r2SCAN+rVV10 run on ThHfBr8 (No. 5) finished: formation energy from the elements = -1.70 eV per atom
HSEsol run on Rb2MgHfS4 (No. 5) finished: V/N = 31.2 Å³ per atom
PBE run on ScPdPtGa (No. 216) finished: magnetic moment per atom = 0.00 Bohr magnetons per atom
r2SCAN+U run on ScCrVO7 (No. 1) finished: calculated band-gap energy = 2.32 eV
PBE run on LaOsBr (No. 164) finished: formation energy from the elements = -1.01 eV per atom
HSE06 run on KRhTe2 (No. 166) finished: calculated direct band gap = 1.34 eV
rev-vdW-DF2 run on 2H-tantalum diselenide (No. 194) finished: magnetic moment per atom = 0.00 Bohr magnetons per atom
r2SCAN+U run on KFe2(PO4)2 (No. 14) finished: volumetric mass density = 3.45 g cm⁻³, energy above the lowest-energy combination of other phases = -2 meV/atom